Calculated properties

Compound	Symmetry	Case	Theory	Result
Ru2Co5	R-3m	-	r²SCAN	lattice constant a 2.584 Å; lattice constant c 43.23 Å; density 9.899 g/cm³; mean distance to the nearest neighbour 2.511 Å; shortest distance between two atoms 2.481 Å
HfGeSiN4	I212121	Al substituting for Si, 1 in 4	r²SCAN	lattice constant a 6.083 Å; lattice constant b 6.953 Å; lattice constant c 7.462 Å; mean distance from the doped site to its 4 nearest neighbours 1.861 Å; change in volume per atom 1.462 %
MgLa3Bi5	P63/mcm	Cu substituting for Mg, 1 in 4	GGA-PBEsol	lattice constant a 9.682 Å; lattice constant c 6.486 Å; mean distance from the doped site to its 8 nearest neighbours 3.002 Å; change in volume per atom -0.803 %
BiIn3Se6	P21/m, monoclinic	Sn_In center (site 2 of 3), 1 out of 12	r²SCAN	lattice constant a 11.31 Å; lattice constant b 4.080 Å; lattice constant c 13.34 Å; mean distance from the doped site to its 5 nearest neighbours 2.803 Å; change in volume per atom 0.569 %